Calculated properties

At the r2SCAN+rVV10 level, acetic acid adsorbed on bare Ru(0001) (1.01 nm² cell) shows a shortest O–Ru distance between the molecule and the surface (O in the molecule, Ru in the surface) of 2.15 Å, a maximum O-H bond elongation upon adsorption of 4 % and a Bader net charge of the adsorbate of -0.04 e.
At the ωB97X-D3(BJ) level, the gas-phase oxidative addition Rh(MeCp) + SiH2Cl2 → RhH(SiHCl2)(MeCp) shows a Hirshfeld partial charge on Rh in the reaction product of 0.18 e.
At the harmonic transition-state theory on r2SCAN+rVV10//rev-vdW-DF2 level, the surface reaction TaF2* + H* → TaF* + HF* on the Al-terminated Al3Ta(110) surface (remark: the same calculation in rev-vdW-DF2 missed its lab check on barriers; the saddle is only one stage's, and another may be higher; DFT didn't follow the whole path) shows a log10 of the forward rate constant in s⁻¹ at 200 °C, per site at unit coverages of -6.4, a log10 of the forward rate constant in s⁻¹ at 300 °C, per site at unit coverages of -3.0, a log10 of the forward rate constant in s⁻¹ at 400 °C, per site at unit coverages of -0.5 and a log10 of the reverse rate constant in s⁻¹ at 300 °C, per site at unit coverages of 10.5.
According to rev-vdW-DF2, SiHOC(CH3)(CHC(CH3)(O))* on Si-terminated PtSi(011) (b < a < c setting) has an adsorbate net charge from Bader charge analysis of -0.78 e, a work function change upon adsorption at one adsorbate per 1.58 nm² of -0.30 eV and a largest harmonic frequency of the adsorbed species of 3059 cm⁻¹.
According to HSE06//r2SCAN+rVV10, the removal of one surface atom as CH2(g) on initially clean diamond(100)-(2×1) with symmetric dimers after adsorption of 23.7 H atoms per nm² (1.01 nm² supercell) (remark: not checked against measurements; a rebuilt layer, which a real surface needn't reach; an upper bound; r2SCAN+rVV10's magnetism here may be an artefact) has a minimum removal energy over the sites sampled, any ligands coming from the surface of 4.24 eV.
At the r2SCAN+rVV10 level, Hf0.5Zr0.5O2, tetragonal, S.G. P42/nmc, 18.8% of cation sites occupied by Ge (zero pressure, one Hf13Zr13Ge6O64 SQS) (remark: the tetragonal cell is distorted, and is tetragonal only on average) shows a mean Born charge of germanium of 4.18 e, a mean Born charge of hafnium of 5.20 e, a mean Born charge of zirconium of 5.30 e and a mean Born charge of oxygen of -2.52 e.
At the rev-vdW-DF2//r2SCAN+rVV10 level, HI adsorbed on bare Si(100), with buckled dimers (p(2×2)) (coverage 0.85 per nm², intact) (remark: the same calculation in r2SCAN+rVV10 missed its lab check; at best metastable, as a reacted form is lower in r2SCAN+rVV10) shows a ΔE_ads (negative means binding) of -0.25 eV.
At the DFT-r2SCAN level, an O atom (bonded to 3 Ga; 2.73 Å from the defect) at an O vacancy holding two H (charge 0; as two H on metals; the missing O was bonded to 1 Ga and 3 Zn; nearest metals Zn at 2.0 Å, Zn at 2.1 Å, Ga at 2.6 Å, Zn at 2.8 Å and Zn at 3.3 Å) in amorphous In-Ga-Zn oxide (In:Ga:Zn = 1:3:6) (remark: not checked against measurements; a learned potential made the glass; with the core hole its sign may differ) shows an O 1s XPS binding energy shift (initial-state approximation) referenced to the mean of all O sites in the defect-free film of 0.62 eV and an initial-state O 1s core-level shift (CLS) from the same atom's binding energy in the pristine structure of -0.14 eV.
At the DFT-HSE06 level, a Si atom (bonded to 4 O at 1.59 to 1.66 Å; 2.4 Å into the amorphous SiO2 from the Si/SiO2 interface at the channel's lower face) in a stack of Al2O3/SiO2 on Si(001) (remark: one small model of the interface) shows an IAO atomic charge of silicon in the electronic ground state of 1.84 e.
According to ωB97M-V//ωB97X-D3(BJ), the gas-phase dissociative ionization e⁻ + GaMe(SH) → Ga(SH) + CH3⁺ + 2 e⁻ (remark: not checked against measurements) has a reaction threshold energy from thermochemistry at 0 K of 10.85 eV.
At the harmonic transition-state theory on rev-vdW-DF2 level, the reaction Rh(CH3C(O)CHC(CH2)O)(acac)2* → Rh(acac)2* + CH3C(O)CHC(CH2)O* on Rh(111) precovered with 15.9 Si per nm² (1.57 nm² cell, acac: acetylacetonate) (remark: this method missed its lab check on clean surfaces' barriers; the saddle has no imaginary mode on a rigid slab; the saddle is mainly another motion than the bond's breaking) shows a log10(k_1/s⁻¹), forward step, T = 200 °C of 11.8, a log10(k_1/s⁻¹), forward step, T = 300 °C of 12.0, a log10(k_1/s⁻¹), forward step, T = 400 °C of 12.1 and a log10 of the reverse rate constant in s⁻¹ at 300 °C, per site at unit coverages of -5.6.
According to PBEsol ΔSCF on r2SCAN+rVV10 geometries, an N atom (bonded to 2 C and Zr; accepting an H bond from O; one of 4 alike) of intact adsorbed Zr(NEtMe)4 on hydroxyl-covered (0001) face of alpha-Al2O3 bearing 15.3 bridged OH groups per square nanometre (areal coverage of 0.73 per square nanometer) (remark: not checked against measurements) has a N 1s BE shift (ref. N bonded to 2 C and Zr in TEMAZ gas) of -0.80 eV.
At the PBE0-D3(BJ)//ωB97X-D3(BJ) level, the gas-phase dissociative electron attachment e⁻ + ZrCl2(OiPr) → ZrCl(OiPr)⁻ + Cl (remark: not checked against measurements) shows a reaction threshold energy from thermochemistry at 0 K of 4.46 eV.
According to RPBE//r2SCAN+rVV10, the etch step (*O)2SiF2 + HF(g) + NH3(g) → (*O)SiF3 + *OH + NH3(g) (HF breaking the Si-O back bond, with NH3 as the proton's relay) on amorphous SiO2 with 4.1 F per nm² (at the Si that starts bonded to F at 1.56, F at 1.58, O at 1.60 and O at 1.61 Å, whose 1.61 Å bond breaks, 1.45 nm² cell) (remark: not checked against measurements; one patch of a glass that a learned potential made; one site of one small amorphous model; the surface is metastable, as it has a lower form) has a ΔE (separated reactants → separated products) of -0.11 eV, an energy of reaction from infinitely separated reactants to surface-bound products prior to desorption of -0.50 eV and an E_des of the gaseous product of 0.39 eV.
According to LAK on r2SCAN geometries, an O atom (bonded to 2 Ga and 2 Zn at 1.89 to 2.15 Å) in amorphous gallium zinc oxide with an atomic Ga:Zn ratio of 2:1 (sample 2, generated by quenching, no defect introduced) (remark: such values missed their lab check; a learned potential made the glass) has a ¹⁷O quadrupole coupling constant (C_Q) of -2.96 MHz.
At the DFT-HSE06 level, an O vacancy holding one H (charge 0; as H on metal; the missing O was bonded to 3 In and 1 Zn; nearest metals In at 1.8 Å, Zn at 2.1 Å, In at 2.2 Å, In at 2.4 Å and Ga at 3.3 Å) in amorphous InGaZnO_x (In/Ga/Zn molar ratio 2/1/1) (remark: not checked against measurements; a learned potential made the glass; it may ionize in a larger cell) shows a ΔE vs. the mean of the q+1 and q−1 charge states (state q never stable if ΔE > 0) of 0.55 eV.